DFT results

RhCu$_2$Al$_4$ in Cmmm
functional: rSCAN
D(E) averaged from about 0.2 eV below to about 0.2 eV above E$_F$: 0.229 states/eV per atom

TaNbSi$_3$C$_5$ in P3m1, ε_[1$\bar{1}$00] = -1%, uniaxial
functional: DFT (PBEsol)
D(E) averaged from about 0.2 eV below to about 0.2 eV above E$_F$: 0.356 states/eV per atom
strain energy E$_s$: 1.351 meV/atom
uniaxial stress (tension positive): -3.508 GPa

CdHgAgSiS4 in I-4
functional: MS2
D(E) averaged from about 0.2 eV below to about 0.2 eV above E$_F$: 0.552 states/eV per atom

TiTaFeCo in F$\bar{4}$3m, (001) biaxial strain, ε$_∥$ = -3%, ε$_⊥$ = 0
functional: LDA (VWN)
D(E) averaged from about 0.2 eV below to about 0.2 eV above E$_F$: 1.304 states/eV per atom
avg. Fermi velocity v$_F$: 2.839 10⁵ m/s
highest spin moment of any atom: 0.000 μB